Q: What does r2SCAN+rVV10 on rev-vdW-DF2 geometries give for an ordered monolayer of the amine C6H7N (R-NH2 → RNH2*, R = phenyl) on clean RuAl(110) surface (packing density 3.99 molecules/nm², 2 per supercell) (remark: this kind of calculation missed its lab check; r2SCAN+rVV10's magnetism here may be an artefact; such changes were mostly too negative)?
A: The work-function modification Δϕ due to the coating is -2.00 eV.

Task: estimate the BEEF-vdW on rev-vdW-DF2 geometries result for an ordered monolayer of the carboxylic acid C9H18O2 (R-COOH → RCOO* + ½ H2, R = octyl) on uncoated W2N(001) in the tetragonal β-Mo2N structure type (packing density 5.46 molecules/nm², 1 per supercell) (remark: this kind of calculation missed its lab check; such changes were mostly too negative).
Answer: work-function modification Δϕ due to the coating -1.41 eV

Task: estimate the optB88-vdW on rev-vdW-DF2 geometries result for an ordered monolayer of the carboxylic acid C7HF5O2 (R-COOH → RCOO* + H*, R = pentafluorophenyl, H* on a surface anion) on clean Cu2O(111) surface (packing density 3.23 molecules/nm², 2 per supercell) (remark: this kind of calculation missed its lab check; such changes were mostly too negative; a non-stoichiometric surface may be more stable; includes a rearrangement of the surface).
Answer: surface-dipole contribution to the work function change on coating (vacuum-level step, no band bending) 0.70 eV

Task: estimate the rev-vdW-DF2 result for an ordered monolayer of the carboxylic acid C9H18O2 (R-COOH → RCOO* + H*, R = octyl, H* on a surface anion) on pristine (0001) surface of hexagonal La2O3 (packing density 2.99 molecules/nm², 2 per supercell) (remark: this kind of calculation missed its lab check; such changes were mostly too negative; includes a rearrangement of the surface).
Answer: surface-dipole contribution to the work function change on coating (vacuum-level step, no band bending) -0.83 eV

Q: What does rev-vdW-DF2 give for an ordered monolayer of the phosphonic acid C12H11O3P (R-PO(OH)2 → RPO3H* + ½ H2, R = biphenyl-4-yl) on clean Al(111) (packing density 4.84 molecules/nm², 2 per supercell) (remark: this kind of calculation missed its lab check; such changes were mostly too negative; a thicker slab binds a little more weakly)?
A: The work-function modification Δϕ due to the coating is -2.11 eV.

Q: What does rev-vdW-DF2 give for an ordered monolayer of the thiol C6H6S (R-SH → RS* + ½ H2, R = phenyl) on clean ZrN(100) surface (packing density 4.77 molecules/nm², 2 per supercell) (remark: this kind of calculation missed its lab check; such changes were mostly too negative)?
A: The work-function modification Δϕ due to the coating is 0.88 eV.

Task: estimate the optB88-vdW on rev-vdW-DF2 geometries result for an ordered monolayer of the sulfonic acid C10H5F17O3S (R-SO3H → RSO3* + ½ H2, R = 1H,1H,2H,2H-perfluorodecyl) on clean Co(0001) (packing density 2.72 molecules/nm², 1 per supercell) (remark: this kind of calculation missed its lab check; such changes were mostly too negative; noisy by about 0.05 eV).
Answer: work-function modification Δϕ due to the coating -0.81 eV

Q: What does optB88-vdW on rev-vdW-DF2 geometries give for an ordered monolayer of the carboxylic acid C12H22O2 (R-COOH → RCOO* + ½ H2, R = undec-10-enyl) on clean Pt(111) (packing density 5 molecules/nm², 1 per supercell) (remark: this kind of calculation missed its lab check; such changes were mostly too negative; noisy by about 0.05 eV)?
A: The work-function modification Δϕ due to the coating is -1.74 eV.

Q: What does BEEF-vdW on rev-vdW-DF2 geometries give for an ordered monolayer of the carboxylic acid C7H5F9O2 (R-COOH → RCOO* + H*, R = 1H,1H,2H,2H-perfluorohexyl, H* on a surface anion) on clean GaN(10-10) surface (packing density 3.04 molecules/nm², 1 per supercell) (remark: this kind of calculation missed its lab check; such changes were mostly too negative)?
A: The surface-dipole contribution to the work function change on coating (vacuum-level step, no band bending) is 0.15 eV.

Task: estimate the r2SCAN+rVV10 on rev-vdW-DF2 geometries result for an ordered monolayer of the sulfonic acid C10H5F17O3S (R-SO3H → RSO3* + H*, R = 1H,1H,2H,2H-perfluorodecyl, H* on a surface anion) on alpha-phase Al2O3 with a clean exposed (1-102) plane (packing density 2.05 molecules/nm², 1 per supercell) (remark: this kind of calculation missed its lab check; such changes were mostly too negative).
Answer: surface-dipole contribution to the work function change on coating (vacuum-level step, no band bending) 0.12 eV

Task: estimate the BEEF-vdW on rev-vdW-DF2 geometries result for an ordered monolayer of the carboxylic acid C12H24O3 (R-COOH → RCOO* + ½ H2, R = 11-hydroxyundecyl) on clean Ir(111) (packing density 3.93 molecules/nm², 1 per supercell) (remark: this kind of calculation missed its lab check; such changes were mostly too negative).
Answer: work-function modification Δϕ due to the coating -2.95 eV

Q: What does optB88-vdW on rev-vdW-DF2 geometries give for an ordered monolayer of the sulfonic acid C8H18O3S (R-SO3H → RSO3* + H*, R = octyl, H* on a surface anion) on bare MgO(100) (3.25 molecules per nm², 2 per cell) (remark: this kind of calculation missed its lab check; such changes were mostly too negative)?
A: The surface-dipole contribution to the work function change on coating (vacuum-level step, no band bending) is 0.89 eV.

Q: What does r2SCAN+rVV10 on rev-vdW-DF2 geometries give for an ordered monolayer of the thiol C4H10S (R-SH → RS* + H*, R = butyl, H* on a surface anion) on bare rutile GeO2(110) (4.2 molecules per nm², 3 per cell) (remark: this kind of calculation missed its lab check; sensitive to the slab's thickness; such changes were mostly too negative; not every molecule is bonded to the surface; protons moved, so the layer isn't quite the equation's product)?
A: The surface-dipole contribution to the work function change on coating (vacuum-level step, no band bending) is -1.63 eV.

Q: What does r2SCAN+rVV10 on rev-vdW-DF2 geometries give for an ordered monolayer of the alkyne C20H38 (R-C≡CH → RCC* + ½ H2, R = octadecyl) on clean Rh(111) (packing density 4.6 molecules/nm², 2 per supercell) (remark: this kind of calculation missed its lab check; such changes were mostly too negative)?
A: The work-function modification Δϕ due to the coating is -1.39 eV.

Q: What does BEEF-vdW on rev-vdW-DF2 geometries give for an ordered monolayer of the phosphonic acid C11H26NO3P (R-PO(OH)2 → RPO3H* + H*, R = 11-aminoundecyl, H* on a surface anion) on bare m-HfO2(001) surface (packing density 2.53 molecules/nm², 2 per supercell) (remark: this kind of calculation missed its lab check; such changes were mostly too negative; the surface may rebuild to a lower form; protons moved, so the layer isn't quite the equation's product; includes a rearrangement of the surface)?
A: The surface-dipole contribution to the work function change on coating (vacuum-level step, no band bending) is -1.79 eV.

Q: What does BEEF-vdW on rev-vdW-DF2 geometries give for an ordered monolayer of the phosphonic acid C8H19O3P (R-PO(OH)2 → RPO3H* + ½ H2, R = octyl) on adsorbate-free θ-phase TaN(0001) with Ta as the top layer (packing density 4.48 molecules/nm², 1 per supercell) (remark: this kind of calculation missed its lab check; such changes were mostly too negative)?
A: The work-function modification Δϕ due to the coating is -3.34 eV.

Q: What does rev-vdW-DF2 give for an ordered monolayer of the phosphonic acid C8H19O3P (R-PO(OH)2 → RPO3H* + H*, R = octyl, H* on a surface anion) on bare tetragonal SrTiO3(001), SrO-ended (2.2 molecules per nm², 2 per cell) (remark: this kind of calculation missed its lab check; such changes were mostly too negative; protons moved, so the layer isn't quite the equation's product; includes a rearrangement of the surface)?
A: The surface-dipole contribution to the work function change on coating (vacuum-level step, no band bending) is 2.06 eV.

Task: estimate the BEEF-vdW on rev-vdW-DF2 geometries result for an ordered monolayer of the thiol C6HF5S (R-SH → RS* + ½ H2, R = pentafluorophenyl) on bare Ru(0001) (3.17 molecules per nm², 2 per cell) (remark: this kind of calculation missed its lab check; such changes were mostly too negative; a ring has leant over, and binds through its carbons).
Answer: work-function modification Δϕ due to the coating 0.40 eV

Task: estimate the rev-vdW-DF2 result for an ordered monolayer of the phosphonic acid C18H39O3P (R-PO(OH)2 → RPO3H* + ½ H2, R = octadecyl) on bare Pd(111) (4.36 molecules per nm², 2 per cell) (remark: this kind of calculation missed its lab check; r2SCAN+rVV10's magnetism here may be an artefact; such changes were mostly too negative; without spin, though the layer may be magnetic).
Answer: work-function modification Δϕ due to the coating -1.56 eV

Task: estimate the r2SCAN+rVV10 on rev-vdW-DF2 geometries result for an ordered monolayer of the alkyne C6H10 (Ge-H* + R-C≡CH → Ge-CH=CHR*, R = butyl) on hydrogen-terminated germanium (111) surface with a single hydrogen atom on every outermost germanium atom (packing density 4.81 molecules/nm², 2 per supercell) (remark: this kind of calculation missed its lab check; such changes were mostly too negative).
Answer: surface-dipole contribution to the work function change on coating (vacuum-level step, no band bending) -1.09 eV

Task: estimate the optB88-vdW on rev-vdW-DF2 geometries result for an ordered monolayer of the carboxylic acid C12H25NO2 (R-COOH → RCOO* + H*, R = 11-aminoundecyl, H* on a surface anion) on unpassivated (110) face of rutile-structured SnO2 (packing density 2.33 molecules/nm², 1 per supercell) (remark: this kind of calculation missed its lab check; sensitive to the slab's thickness; such changes were mostly too negative).
Answer: surface-dipole contribution to the work function change on coating (vacuum-level step, no band bending) -2.47 eV

Task: estimate the optB88-vdW on rev-vdW-DF2 geometries result for an ordered monolayer of the aminosilane C6H17NSi (O-H* + R-SiMe2(NMe2) → O-SiMe2R* + HNMe2, R = ethyl) on 4H-SiC(0001), with one OH on each top Si atom (packing density 2.44 molecules/nm², 1 per supercell) (remark: this kind of calculation missed its lab check; on the hexagonally stacked one of this polytype's two terraces; such changes were mostly too negative; the uncoated slab has two close forms, which differ in work function).
Answer: surface-dipole contribution to the work function change on coating (vacuum-level step, no band bending) -0.17 eV

Task: estimate the optB88-vdW on rev-vdW-DF2 geometries result for an ordered monolayer of the alcohol C10H5F17O (R-OH → RO* + H*, R = 1H,1H,2H,2H-perfluorodecyl, H* on a surface anion) on bare m-ZrO2(001) surface (packing density 1.86 molecules/nm², 1 per supercell) (remark: this kind of calculation missed its lab check; such changes were mostly too negative; the surface may rebuild to a lower form; the reference surface relaxed to a lower form).
Answer: surface-dipole contribution to the work function change on coating (vacuum-level step, no band bending) -0.75 eV

Task: estimate the BEEF-vdW on rev-vdW-DF2 geometries result for an ordered monolayer of the phosphonic acid C6H2F5O3P (R-PO(OH)2 → RPO3H* + ½ H2, R = pentafluorophenyl) on clean Ta(110) (packing density 4.35 molecules/nm², 2 per supercell) (remark: this kind of calculation missed its lab check; such changes were mostly too negative).
Answer: work-function modification Δϕ due to the coating -1.01 eV